## H1 Li1 N1 Na1 (Pnma)
r2SCAN + spin-orbit coupling results
valence-band spin splitting: 0.00 meV
spin-splitting parameter α of the valence band: 0.00 eV Å
SOC-induced conduction-band spin splitting: 0.00 meV
k-linear conduction-band spin-splitting coefficient: 0.00 eV Å

## Na2Ga2GeS6 (Fdd2)
r2SCAN + spin-orbit coupling results
valence-band spin splitting: 0.00 meV
SOC-induced conduction-band spin splitting: 0.00 meV

## Mg2Ga2Se5 (P-3m1)
r2SCAN + spin-orbit coupling results
valence-band spin splitting: 0.00 meV
spin-splitting parameter α of the valence band: 0.00 eV Å
SOC-induced conduction-band spin splitting: 0.00 meV
k-linear conduction-band spin-splitting coefficient: 0.00 eV Å

## Cd1 Li1 Rb1 S2 (C2/m)
r2SCAN + spin-orbit coupling results
valence-band spin splitting: 0.00 meV
spin-splitting parameter α of the valence band: 0.00 eV Å
SOC-induced conduction-band spin splitting: 0.00 meV
k-linear conduction-band spin-splitting coefficient: 0.00 eV Å

## K1 Te3 Tl1 Zr1 (P2$_1$/m)
r2SCAN + spin-orbit coupling results
valence-band spin splitting: 0.00 meV
spin-splitting parameter α of the valence band: 0.00 eV Å
SOC-induced conduction-band spin splitting: 0.00 meV
k-linear conduction-band spin-splitting coefficient: 0.00 eV Å

## Al1 P1 S2 Se2 (P222)
r2SCAN + spin-orbit coupling results
valence-band spin splitting: 0.00 meV
SOC-induced conduction-band spin splitting: 0.00 meV

## Po3 Ra2 (P$\bar{1}$)
r2SCAN + spin-orbit coupling results
valence-band spin splitting: 0.00 meV
spin-splitting parameter α of the valence band: 0.00 eV Å
SOC-induced conduction-band spin splitting: 0.00 meV
k-linear conduction-band spin-splitting coefficient: 0.00 eV Å

## GaGeSe3 (P-31m)
r2SCAN + spin-orbit coupling results
valence-band spin splitting: 0.00 meV
spin-splitting parameter α of the valence band: 0.00 eV Å
SOC-induced conduction-band spin splitting: 0.00 meV
k-linear conduction-band spin-splitting coefficient: 0.00 eV Å

## C$_{16}$H$_{10}$N$_2$O$_3$ (P$\bar{1}$)
r2SCAN + spin-orbit coupling results
valence-band spin splitting: 0.00 meV
spin-splitting parameter α of the valence band: 0.00 eV Å
SOC-induced conduction-band spin splitting: 0.00 meV
k-linear conduction-band spin-splitting coefficient: 0.00 eV Å

## I2 Te2 Th1 (C2/m)
r2SCAN + spin-orbit coupling results
valence-band spin splitting: 0.00 meV
spin-splitting parameter α of the valence band: 0.00 eV Å
SOC-induced conduction-band spin splitting: 0.00 meV
k-linear conduction-band spin-splitting coefficient: 0.00 eV Å

## Cl8 Ge1 Y2 (C2/m)
r2SCAN + spin-orbit coupling results
valence-band spin splitting: 0.00 meV
spin-splitting parameter α of the valence band: 0.00 eV Å
SOC-induced conduction-band spin splitting: 0.00 meV
k-linear conduction-band spin-splitting coefficient: 0.00 eV Å

## As3 F1 Sr5 (I4/mcm)
r2SCAN + spin-orbit coupling results
valence-band spin splitting: 0.00 meV
spin-splitting parameter α of the valence band: 0.00 eV Å
SOC-induced conduction-band spin splitting: 0.00 meV
k-linear conduction-band spin-splitting coefficient: 0.00 eV Å